Simulation summary

compound; space group; system; method; result
SrLa₅In₄; P4/mmm; -; DFT-r2SCAN; "lattice constant a 3.955 Å; lattice constant c 22.08 Å"
Hf₂TiO₆; P4₂/mnm; -; DFT-HSE06; "lattice constant a 4.751 Å; lattice constant c 9.397 Å; ρ 7.842 g cm⁻³; mean nearest-neighbor separation 1.993 Å; shortest interatomic distance d_min 1.961 Å"
Mg₂CdZn₂O₅; I4̄m2; Y_Mg, substituted fraction x = 1/10; DFT-r2SCAN; "lattice constant a 3.318 Å; lattice constant c 23.38 Å; doped-site bond distance d_avg, averaged over the 4 nearest neighbours 2.144 Å; volume change per atom 2.124 %"
Sc3Hf2Sb3; P63/mcm; Ge substituting for Sb, 1 in 12; DFT-r2SCAN; "lattice constant a 8.429 Å; lattice constant c 5.785 Å; doped-site bond distance d_avg, averaged over the 11 nearest neighbours 3.024 Å; volume change per atom -1.031 %"